First-principles data

Within RPBE on r²SCAN geometries, one impact of a neutral 15 eV He atom on bare W(100) (incident along the normal, on a line that passes 1.86 Å from W at the top and 1.91 Å from W at the top, slab at 0 K, at the moment of the greatest force on the projectile) (remark: not checked against measurements; one trajectory, not a mean) is found to have a potential energy with respect to the substrate at rest and the projectile at infinite separation of 13.91 eV.
Within r²SCAN+rVV10 on r²SCAN geometries, one impact of a neutral 25 eV He atom on Cl-passivated 2×1 Si(100) surface with each dimer atom capped by a single Cl (polar angle 0°, aim 0.1 Å from highest Si, trajectory clearing Cl at 1.9 Å above the top by 0.75 Å and Si at the top by 0.10 Å, T$_{slab}$ = 0 K, at F$_{max}$ on the projectile) (remark: not checked against measurements; one trajectory, not a mean) is found to have a potential energy with respect to the substrate at rest and the projectile at infinite separation of 17.20 eV.
Within PBEsol on r²SCAN geometries, one impact of a neutral 25 eV Ar atom on fluorinated m-HfO$_{2}$(-111) slab with F coverage of 18.3 nm⁻² (incident at 30° from the normal, on a line that passes 1.72 Å from F 1.0 Å above the top and 1.09 Å from Hf 0.5 Å below the top, slab at 0 K, at the moment of the greatest force on the projectile) (remark: not checked against measurements; one trajectory, not a mean) is found to have a potential energy with respect to the substrate at rest and the projectile at infinite separation of 9.23 eV.
One impact of a neutral 5 eV Cl atom on restructured a-Si$_{3}$N$_{4}$ with NH$_{2}$ and NH (at normal incidence, lateral offsets 1.12 Å from N (4.2 Å down from the top) and 0.41 Å from Si (5.2 Å down from the top), surface at 0 K, at F$_{max}$ on the projectile) was studied in PBEsol on r²SCAN geometries (remark: not checked against measurements; one trajectory, not a mean; a learned potential made the glass), where its potential energy with respect to the substrate at rest and the projectile at infinite separation equals 1.79 eV.
One impact of a neutral 25 eV Ar atom on α-cristobalite SiO$_{2}$(101) with 4.9 Si–H groups/nm² (polar angle 0°, aim 0.1 Å from highest Si, trajectory clearing H at 1.3 Å above the top by 0.68 Å and Si at the top by 0.10 Å, T$_{slab}$ = 0 K, at F$_{max}$ on the projectile) was studied in DFT-r2SCAN (remark: not checked against measurements; one trajectory, not a mean), where its potential energy with respect to the substrate at rest and the projectile at infinite separation equals 13.55 eV.
One impact of a neutral 25 eV Xe atom on freestanding 1L h-BN (incident along the normal, aimed at a point 0.1 Å from the highest B atom, on a line that passes 0.10 Å from B at the top and 1.38 Å from N at the top, slab at 0 K, at the moment of the greatest force on the projectile) was studied in PBEsol on r²SCAN geometries (remark: not checked against measurements; one trajectory, not a mean), where its potential energy with respect to the substrate at rest and the projectile at infinite separation equals 7.63 eV.
Within DFT-r2SCAN, one impact of a neutral 25 eV H atom on bare Ru(0001) surface (at normal incidence, lateral offsets 0.77 Å from Ru at the top and 1.30 Å from Ru 2.0 Å down from the top, surface at 0 K, at F$_{max}$ on the projectile) (remark: not checked against measurements; one trajectory, not a mean; leaves out the loss to the electrons, which may be larger) is found to have a potential energy with respect to the substrate at rest and the projectile at infinite separation of 18.39 eV.
One impact of a neutral 25 eV Ar atom on Cl-passivated 2×1 Ge(100) surface with each dimer atom capped by a single Cl (along the surface normal, aimed 0.1 Å off the outermost atom (Cl), line of flight 0.10 Å from Cl located 2.0 Å above the top and 0.69 Å from Ge at the top, substrate at 0 K, at maximum projectile force) was studied in DFT-r2SCAN (remark: not checked against measurements; one trajectory, not a mean), where its potential energy with respect to the substrate at rest and the projectile at infinite separation equals 14.15 eV.
Within r²SCAN+rVV10 on r²SCAN geometries, one impact of a neutral 80 eV Ar atom on (0001)-oriented graphite (impact along the surface normal, aimed at 0.1 Å from the centre of the broadest gap between the top-lying atoms, b = 1.32 Å and b = 1.36 Å relative to two top C atoms, slab at 0 K, at the peak of the force on the projectile) (remark: not checked against measurements; one trajectory, not a mean) is found to have a potential energy with respect to the substrate at rest and the projectile at infinite separation of 28.25 eV.